Simulation summary

We ran r2SCAN on rescaled PBEsol geometries on a freestanding 1-nm-thick (111)-oriented thin film of Co (Fm-3m) (5-layer slab) (remark: this method missed its lab check on elements' work functions) and found that its Φ is 5.08 eV.